Simulation summary

Within RPBE ΔSCF on r2SCAN+rVV10 geometries, a surface W atom (bonded to 10 W, and to F of the adsorbate; 0.1 Å above the adsorbate-free surface's top heavy atom; one of 4 alike) beside reacted SiF4 (split into F3Si (on W) and F (on W)) on clean W(110) surface (adsorption density 0.88 nm⁻²) (remark: its lab check passed, but had no case like this; other products may be lower) is found to have a core-level W 4f7/2 binding energy (from the Fermi level, calibrated to one measured line) of 31.37 eV and a core-level W 4f7/2 binding-energy shift (relative to the substrate's own line) of -0.02 eV.